Task: estimate the PBE result for InGa2Al2Sb4As in Cm.
Answer: E$_{mix}$ (ref. InGa$_2$Al$_2$Sb$_5$ and InGa$_2$Al$_2$As$_5$, both Cm) 17.15 meV per atom